We ran Meep, on r2SCAN with the gap of HSE06 on CsTi2SbO6 in R3 and found that its wire-grid extinction ratio at 193 nm is 42.4 dB and its wire-grid transmittance at 193 nm is 26 %. When iron titanium oxide (Fe5TiO8) in R-3m is calculated with Meep, on r2SCAN, the wire-grid extinction ratio at 193 nm is 29.5 dB and the wire-grid transmittance at 193 nm is 30 %. When K14TlY10Sc5S30 in C2 is calculated with Meep, on r2SCAN with the gap of HSE06, the wire-grid extinction ratio at 193 nm is 59.3 dB and the wire-grid transmittance at 193 nm is 28 %. We ran Meep, on r2SCAN with the gap of HSE06 on CaC2-type BaC2 and found that its wire-grid extinction ratio at 193 nm is 12.0 dB and its wire-grid transmittance at 193 nm is 50 %. When GaAlSe2Br2 in Pm is calculated with Meep, on r2SCAN with the gap of HSE06, the wire-grid extinction ratio at 193 nm is 37.2 dB and the wire-grid transmittance at 193 nm is 21 %. When hafnium zirconium nitride (Hf2ZrN2) in R3m is calculated with Meep, on r2SCAN, the wire-grid extinction ratio at 193 nm is 30.4 dB and the wire-grid transmittance at 193 nm is 27 %. When Ca6Pd3RhO12 in P-1 is calculated with Meep, on r2SCAN with the gap of HSE06, the wire-grid extinction ratio at 193 nm is 37.5 dB and the wire-grid transmittance at 193 nm is 25 %. When strontium magnesium zinc nitride (SrMgZnN2) in P3m1 (gap: G0W0, wavelength: 193, period: 100, width: 30, height: 150) is calculated with Meep, on r2SCAN with the gap of G₀W₀@r2SCAN, the wire-grid extinction ratio at 193 nm is 48.5 dB and the wire-grid transmittance at 193 nm is 27 %. When As2O2S in P21/c is calculated with Meep, on r2SCAN+rVV10 with the gap of HSE06, the wire-grid extinction ratio at 193 nm is 35.1 dB and the wire-grid transmittance at 193 nm is 25 %. We ran Meep, on r2SCAN with the gap of HSE06 on yttrium aluminum hydride (YAlH6) in R-3m and found that its wire-grid extinction ratio at 193 nm is 23.6 dB and its wire-grid transmittance at 193 nm is 28 %. When sodium tin sulfide (Na2SnS3) in C2/m is calculated with Meep, on r2SCAN with the gap of HSE06, the wire-grid extinction ratio at 193 nm is 30.5 dB and the wire-grid transmittance at 193 nm is 26 %. When PbBiO2Cl in Pnma (gap: HSE06, wavelength: 193, period: 100, width: 30, height: 150) is calculated with Meep, on r2SCAN+rVV10 with the gap of HSE06, the wire-grid extinction ratio at 193 nm is 31.6 dB and the wire-grid transmittance at 193 nm is 25 %.